DFT results

We ran DFT-HSE06 on the point defect W_Na[0] in KNaWO2F4 (P4/nmm, no. 129) (36 atoms/cell) (remark: doubtful) and found that its theoretical widest DOS gap near the Fermi level E_F is 1.362 eV. When the point defect V_Rb[0] (16-fold site) in Rb4Au2O (C2/m, no. 12) (35 atoms/cell) is calculated with r2SCAN50 (remark: doubtful), the theoretical widest DOS gap near the Fermi level E_F is 2.860 eV and the theoretical energy separation between the highest filled and lowest empty states is 2.860 eV.